At the r2SCAN+rVV10 level, ordered AlAs0.25P0.75(100) (No. 38) shows a surface energy γ of 1.11 J m⁻².